First-principles data

monoclinic scandium indium aluminum nitride Sc3In2AlN6 in P2/m, monoclinic, point defect Pb_In, 1 in 4
functional: PET-OMAD-S+D3(BJ) (machine-learned potential)
energy of substitution: 2.2 eV

tetragonal niobium zinc silicide Nb4ZnSi (101) surface in P4/mcc, tetragonal, 3.9 Å film
functional: r2SCAN
mean nearest-neighbour distance: 2.549 Å
height difference between the highest and lowest nuclei in the film: 2.894 Å
shortest interatomic contact: 2.468 Å

trigonal Sr2Ag2PBi in P3m1, trigonal
functional: PBEsol
a-axis lattice constant: 4.630 Å
lattice constant c: 8.348 Å
density: 6.761 g/cm3
mean nearest-neighbour distance: 2.883 Å
shortest interatomic contact: 2.675 Å

trigonal IrCo2 intermetallic in P-3m1, trigonal, point defect Ni_Co (site 4 of 4), 4.17% Ni
functional: LDA
remark: not the ground state
D(E) averaged from about 0.4 eV below to about 0.4 eV above EF: 1.261 states/eV per atom
spin polarisation of the electronic states near the Fermi level: -14.05 %
total spin magnetic moment of the cell: 37.87 Bohr magnetons
highest spin moment of any atom: 1.621 Bohr magnetons

WFePt2 in P4/mmm, (110) surface, 7.7 Å film
functional: HSE06
magnetic moment per atom: 0.9 μB/atom

trigonal lanthanum tin iodide La2SnI2 in P-3m1, trigonal, two-dimensional crystal, 3 layers
functional: r2SCAN+D3(BJ)
conduction band minimum below the vacuum level: 4.2 eV

Hf4TiZn5 in P4/mmm, (101) surface, 9.5 Å film
functional: BEEF-vdW
remark: doubtful: it includes the strain energy of another functional's geometry
surface formation energy: 2.0 J/m^2

orthorhombic Sr2Ga3 intermetallic in Cmcm, orthorhombic
functional: MACE-MPA-0 (machine-learned potential)
bulk elastic modulus: 34 GPa

orthorhombic Y2Pt3Pd3 intermetallic in Pmmm, orthorhombic, point defect Ag_Pt (site 3 of 3), 1 in 12
functional: MACE-MPA-0 (machine-learned potential)
energy of substitution: 0.6 eV

monoclinic SrBa2B2O6 in C2/m, monoclinic
functional: SevenNet-l3i5+D3(BJ) (machine-learned potential)
V/N: 15 Å³/atom

Pd2SnSe3 in P-3, neutral Ne interstitial, 36-atom cell
functional: r2SCAN+SOC
D(E) averaged from about 0.4 eV below to about 0.4 eV above EF: 0.471 states/eV per atom

ScIrAu2 in P4/mmm, neutral Ir-on-Au antisite, 32-atom cell, from the pure elements
functional: MACE-MPA-0 (machine-learned potential)
formation energy E_f: 0.0 eV